| crystal | case | functional | remark | result |
|---|---|---|---|---|
| splitting of adsorbed O2 into 2 adsorbed oxygen atoms on the rhodium (111) surface carrying 1.3 cyclopentadienyl groups per square nanometer | surface cell area 1.57 nm² | harmonic transition-state theory on optB88-vdW//rev-vdW-DF2 | the same calculation in rev-vdW-DF2 missed its lab check on clean surfaces' barriers; any barrier to entering the layer is left out | base-10 logarithm of the reaction probability per incident gas molecule at 300 °C, if not blocked by the layer 0.0 |
| low-density amorphous structure of InGaZnO4 at 5.24 grams per cubic centimetre | O atom (bonded to 1 In, 1 Ga and 1 Zn; 3.40 Å from the defect) at an O vacancy (charge 0; the missing O was bonded to 2 Ga and 1 Zn; nearest metals Ga at 1.5 Å, Ga at 1.6 Å, Zn at 1.9 Å, Zn at 3.1 Å and Ga at 3.7 Å) | DFT-r2SCAN | not checked against measurements; a learned potential made the glass; with the core hole its sign may differ | initial-state O 1s core-level shift (CLS) from the mean O binding energy in the defect-free film -0.08 eV; initial-state O 1s core-level binding energy shift relative to the same atom in the defect-free structure -0.03 eV |
| fluorite CaF2 | As interstitial | DFT-r2SCAN | a lower state may be missing; the spin is unsure | unpaired electron number in the q = +4 state 1; unpaired electron number in the q = +3 state 0.0; unpaired electron number in the q = +2 state 1; unpaired electron number in the q = +1 state 0.0; unpaired electron number in the q = 0 state 1; unpaired electron number in the q = -1 state 0.0 |
| an interstitial N2 molecule in amorphous In2O3 | at a site beside a void where it rests at charge 0 as an N2 molecule, with N bonded to no metal, and N bonded to no metal, Fermi level at the conduction band minimum, against N2 gas | HISS | a learned potential made the glass; not checked against measurements; without dispersion; one site in one model | E_f (q = 0) 1.09 eV |